First-principles data

[r²SCAN+rVV10] pristine C54 TiSi₂(001), surface Ti atom (bonded to 8 Si, and to N of the adsorbate; 0.1 Å below the adsorbate-free surface's top heavy atom) beside adsorbed atomic N, coverage 0.64 per nm² (remark: the thin slab distorts; the surface is metastable, as it has a lower form): distance from Ti to its nearest bonded Si neighbour = 2.54 Å, longest Ti–Si bond length = 2.98 Å, d(Ti–N_ads) = 2.48 Å